hydrogenated amorphous silicon, with 10% H (modelled as H12Si108), reaction Si-H + H2S → Si-SH + H2 of one molecule with one Si-H bond, at one 1.5 Å bond picked for a low transition state, with the attacked Si bonded to 1 H and 3 Si, and the leaving H to 1 Si, in the product
functional: r2SCAN+rVV10
remark: a learned potential made the glass
distance from the attacked Si to the molecule's S: 2.18 Å